Task: estimate the r2SCAN on r2SCAN+rVV10 geometries result for reacted InMe3 (split into CH3In (on Cu) and 2 × CH3 (on Cu)) on pristine copper (100) substrate (θ = 0.99 nm⁻²) (remark: other products may be lower).
Answer: Φ_(surface+adsorbate) 3.98 eV